Calculated properties

3C-silicon carbide (space group F-43m), beryllium substituting for silicon (Be_Si), 3C polytype, charge -1, spin 1/2, about C3v symmetry, nucleus: C with 1 Be at 1.82 Å and 3 Si at 1.85 to 1.86 Å, 3.22 Å from the atom with the most spin, mean of 3 alike / hybrid DFT (HSE06) / principal ¹³C hyperfine coupling constant of smallest magnitude: 5.47 MHz / intermediate-magnitude principal value of the ¹³C hyperfine tensor: 5.61 MHz / ¹³C hyperfine principal value Azz (largest in magnitude): 17.7 MHz / core-polarization contribution to the ¹³C isotropic hyperfine coupling constant: -4.09 MHz